{"formula": "amorphous InGaO_x (In/Ga = 1/1)", "case": "O atom (neighbours Ga at 1.82 Å (which has 4 O), In at 2.07 Å (5 O), In at 2.09 Å (6 O)), pristine structure from quench run 7", "xc": "r2SCAN ΔSCF", "remark": "not checked against measurements; a learned potential made the glass", "O 1s core-level binding energy shift relative to the O average in the defect-free film [eV]": 0.09}
{"formula": "amorphous SiO₂ surface with an OH density of 4.1 nm⁻²", "case": "etch step (*O)2SiF2 + HF(g) + NH3(g) → (*O)SiF3 + *OH + NH3(g) (HF breaking the Si-O back bond, with NH3 as the proton's relay; once the site has reacted with 1 HF), initial Si site coordination: 2 F at 1.57/1.57 Å + 2 O at 1.61/1.61 Å, A_cell = 1.45 nm²", "xc": "ωB97M-V//r2SCAN+rVV10", "remark": "r2SCAN+rVV10 missed its lab check on barriers; a better way to the gas may need less; one patch of a glass that a learned potential made; one site of one small amorphous model; the surface is metastable, as it has a lower form", "overall activation energy with desorption included, taken as the largest climb from any state to a later one [eV]": 1.11}
{"formula": "Ta₅N₆", "sg": "No. 193", "case": "Pt_N", "xc": "r2SCAN meta-GGA", "q_Bader(Pt) [e]": -0.71, "Pt site moment, m(Pt) [Bohr magnetons]": 0, "defect relaxation volume [Å^3]": 8.5, "d_min(Pt-N) [Å]": 2.39, "d_min(Pt-Ta) [Å]": 2.54}
{"formula": "wurtzite AlN", "sg": "P63mc", "case": "Ge on Al's site next to Ti on Al's site, charge -1, spin 1/2, about Cs symmetry, nucleus: Ti with 4 N at 1.88 to 2.20 Å and 1 Ge at 2.62 Å, part of the defect and with the most spin", "xc": "HSE06 hybrid DFT", "remark": "transition-metal guests' couplings missed their lab check; the orbital term is left out, and may be large", "⁴⁷Ti anisotropic hyperfine coupling b (A∥ = a + 2b) [MHz]": 14.2}